Calculations on PtY4TeS2 (space group P2/m) with DFT-HSE06 yield a calculated band gap Eg of 0.00 eV.

With DFT-HSE06, we obtain for Sr3SbAs (space group P2_1/c) a calculated band gap Eg of 1.13 eV.

With DFT-HSE06, we obtain for the potassium erbium telluride KErTe4 (space group P4/nbm) (remark: 4f levels left out) a calculated band gap Eg of 0.61 eV.

With DFT-HSE06, we obtain for the barium neptunium oxide Ba2NpO5 (space group C2/c) a calculated band gap Eg of 4.06 eV.

Calculations on vacancy-ordered double perovskite ZrRb2Cl6 with DFT-HSE06 yield a calculated band gap Eg of 4.84 eV.

Calculations on the copper palladium oxide Cu2Pd3O8 (space group C2/m) with DFT-r2SCAN yield a calculated band gap Eg of 0.33 eV.

Calculations on intermetallic Y3Pd8Cu (space group R3m) with DFT-r2SCAN yield a calculated band gap Eg of 0.00 eV.

Calculations on the silver manganese gold chloride Ag2MnAuCl8 (space group P-1) with DFT-HSE06 yield a calculated band gap Eg of 1.10 eV.

Calculations on the sodium copper fluoride NaCu3F6 (space group Cmmm) with r²SCAN+U yield a calculated band gap Eg of 0.00 eV.

Calculations on KBaBP2O8 (space group Cc) with DFT-r2SCAN yield a calculated band gap Eg of 6.09 eV.

Calculations on the potassium uranium vanadium oxide K6U5V2O23 (space group P2_1/c) with DFT-r2SCAN yield a calculated band gap Eg of 2.13 eV.

With r²SCAN+U+rVV10, we obtain for CuN4O10 (space group P2_1/m) a calculated band gap Eg of 2.12 eV.

With DFT-HSE06, we obtain for C18H14F4I2N4 (space group C2/m) a calculated band gap Eg of 3.66 eV.

Calculations on the lanthanum magnesium silicide La2MgSi2 (space group P4/mbm) with DFT-r2SCAN yield a calculated band gap Eg of 0.00 eV.

With DFT-HSE06, we obtain for C12H16NiO2S8 (space group P-1) a calculated band gap Eg of 0.96 eV.

Calculations on Cs2Tl2MnCl6 (space group C2/m) with DFT-HSE06 yield a calculated band gap Eg of 4.16 eV.